r2SCAN+rVV10 run on monolayer WS2 under 3% of biaxial tension (remark: a thin slab's edges, which may be those of its other face) finished: valence band maximum relative to the vacuum level = -5.75 eV, conduction band minimum relative to the vacuum level = -4.52 eV